{"compound": "alpha-Zn3P2", "space_group": "P42/nmc", "system": "start: r²SCAN", "method": "G0W0@r2SCAN", "lowest direct r2SCAN+G0W0 bandgap [eV]": 1.21, "energy of the minimum direct gap above E_g in r²SCAN-based G₀W₀ [eV]": 0.00, "experimental value": "band gap = 1.5 eV (tetragonal, direct)"}
{"compound": "silver indium sulfide", "space_group": "No. 33", "system": "hydrogen interstitial", "method": "the study of a defect (r2SCAN+rVV10, against HSE06's band edges)", "defect formation energy E_f (E_F at midgap, most favorable chemical potentials) [eV]": 1.05}
{"compound": "CoPt4CuAl2", "space_group": "No. 123", "method": "r²SCAN", "E_f [eV atom⁻¹]": -0.7}
{"compound": "BaBr2·2H2O", "space_group": "No. 107", "method": "r²SCAN", "net magnetic moment μ [Bohr magnetons per atom]": 0.0}
{"compound": "HoRhIrSi2", "space_group": "No. 129", "method": "PBEsol", "remark": "4f moments left out", "net magnetic moment μ [Bohr magnetons per atom]": 0.0}
{"compound": "thorium oxysulfide", "space_group": "No. 129", "method": "r2SCAN+rVV10", "density ρ [g/cm3]": 8.77, "E_hull (compound itself excluded from the hull) [meV per atom]": -120, "atomisation energy per atom [eV atom⁻¹]": 7.50, "experimental value": "density = 8.78 g/cm³ (tetragonal)"}
{"compound": "MoFeP", "space_group": "No. 62", "system": "(210) slab", "method": "learned potential, on a structure that it relaxed and DFT didn't", "E_ads(C) (MLIP relaxation and energy) [eV]": 2.02, "E_ads(O) (MLIP relaxation and energy) [eV]": -0.71, "difference in adsorption energies E_ad(C) − E_ad(O) predicted by an ML potential on its own relaxed structures [eV]": 2.73}
{"compound": "ZnWO4", "space_group": "P2/c", "method": "r²SCAN", "density ρ [g/cm3]": 7.91, "E_hull (compound itself excluded from the hull) [meV per atom]": -54, "atomisation energy per atom [eV atom⁻¹]": 5.61, "experimental value": "density = 7.8 g/cm³ (experimental density)"}